{"compound": "reaction Al(C2H5)(dmap)* → Al(C2H5)* + dmap* on Al/Cu-terminated η2-CuAl(001) (axes b < c < a)", "system": "dmap: 1-dimethylamino-2-propoxide", "method": "rev-vdW-DF2", "remark": "DFT didn't follow the whole path", "Al-O separation at the saddle point for the dissociating bond [Å]": 3.02, "ν_imag of the transition state (magnitude, slab frozen) [cm^-1]": 90, "zero-point energy correction to the forward activation energy [eV]": -0.03}